1. Ag<sub>7</sub>Co<sub>3</sub> (No. 12): r2SCAN meta-GGA avg. 1NN shell distance (Co site) 2.681 Å
2. Co<sub>3</sub>HfSi<sub>4</sub> (No. 6): DFT (PBEsol) avg. 1NN shell distance (Co site) 2.360 Å
3. Ta2Co2SiGe (Pm): r2SCAN meta-GGA (remark: doubtful: the result may have an error that comes from the set-up or the analysis) avg. 1NN shell distance (Co site) 2.662 Å
4. Al<sub>2</sub>Co<sub>3</sub>Cu<sub>3</sub>Ni<sub>2</sub> (No. 6): r2SCAN meta-GGA (remark: doubtful: the result may have an error that comes from the set-up or the analysis) avg. 1NN shell distance (Co site) 2.603 Å